crystal, space group, case, theory, remark, substitution energy [eV]
monoclinic SnPb2S3, P2_1/m, "Ag atom occupying a Pb lattice site (site 2 of 2), 1/8 substitution", PBE, -, 1.37
tetragonal InSc2YN4, I-4m2, "Sn atom occupying an In lattice site, biaxial ε∥ = -0.75% on (001), doping level 1/5", PBEsol, -, 0.59
WMoTe2SSe, P1, "Ta substituting for Mo (site 2 of 2), 1 in 4", optB88-vdW, doubtful: it includes the strain energy of another functional's geometry, -0.29
tetragonal HfO2, P4_2/nmc, "F atom occupying an O lattice site, 1/16 substitution", LDA, doubtful: it includes the strain energy of another functional's geometry, 2.22
hexagonal AlNb4TiC2, P-6m2, "Pb atom occupying an Al lattice site, 1/4 substitution", SevenNet-l3i5 (machine-learned potential), -, 0.90
Al2PAs, P3m1, "Te substituting for P, under +1.2% of biaxial strain in the (0001) plane, 1 in 9", PBEsol+D3(BJ), doubtful: it includes the strain energy of another functional's geometry, 1.12
rhombohedral SnPbSSe, R3m, "In atom occupying a Sn lattice site, 1/7 substitution", r2SCAN, doubtful, -0.10
trigonal PtTiSe2Te2, P-3m1, "Al atom occupying a Pt lattice site, 1/4 substitution", rev-vdW-DF2, -, 0.01
MoAl5, P6322, "Pb substituting for Al (site 1 of 3), 1 in 30", PBEsol, -, 2.11
orthorhombic SiS2, -, "Sn atom occupying a Si lattice site, 1/16 substitution", PET-OMat-S+D3(BJ) (machine-learned potential), -, 1.43
WSeTe, -, "P substituting for Se in a sheet, 1 in 12", PBEsol, -, 1.31
Ge2Si3, C2/m, "In substituting for Ge (next to 1 Ge and 3 Si), 1 in 12", rev-vdW-DF2, doubtful: it includes the strain energy of another functional's geometry, 1.04
trigonal ordered Hg0.5Zn0.5S, P3m1, "Ag atom occupying a Hg lattice site (site 1 of 2), 1/8 substitution", MACE-MPA-0+D3(BJ) (machine-learned potential), -, 0.51
corundum-type In2O3, R-3c, "Zr substituting for In, 1 in 12", r2SCAN+rVV10, -, -3.99
triclinic ordered AlTa0.5Nb0.5N2O, P1, "Si atom occupying a N lattice site (site 3 of 4), 1/12 substitution", MACE-MPA-0 (machine-learned potential), -, 4.58
trigonal Al10WNb, P312, "Ta atom occupying a Nb lattice site, 1/4 substitution", r2SCAN, doubtful: it includes the strain energy of another functional's geometry, 0.30